Computed values

Calculations on vanadium boride (V$_2$B$_3$) [#63] (ε_[100] = +2%, uniaxial) with PET-OMat-S (machine-learned potential) (remark: without LO-TO splitting) yield a maximum zone-center phonon frequency (no LO-TO splitting) of 921 cm⁻¹.